DFT results

According to rVV10, LiRb2NF6 in Fm-3m has a ΔHf of -1.8 eV per atom.

At the RPA@r2SCAN level, SrBaSTe in R3m shows a ΔHf of -2.2 eV per atom.

In the lab, VOCl2 (Immm) shows a formation enthalpy of -165 kcal/mol (298 K). According to DFT (LDA), VOCl2 in C2/m (remark: doubtful: it includes the strain energy of another functional's geometry) has a ΔHf of -2.0 eV per atom.

According to MACE-MPA-0 (machine-learned potential), Ir4Co3 in I4/mmm has a ΔHf of 0.1 eV per atom.

In experiments on TaS2 (phase not stated), the formation enthalpy is -354 kJ/mol (298.15 K). At the r2SCAN+D3(BJ) level, TaS2 in Fmm2 (optimized from a Cmm2 structure) shows a ΔHf of -1.3 eV per atom.

According to MACE-MPA-0 (machine-learned potential), SnCu6O8 in Fm-3m has a ΔHf of -0.9 eV per atom.

At the PET-OMAD-S (machine-learned potential) level, WHf4S4Se6 in P3m1 (remark: doubtful: it includes the strain energy of another functional's geometry) shows a ΔHf of -1.2 eV per atom.

According to vdW-DF-cx, SnCd2K2Rb2Si in Amm2 (remark: doubtful: it includes the strain energy of another functional's geometry) has a ΔHf of -0.2 eV per atom.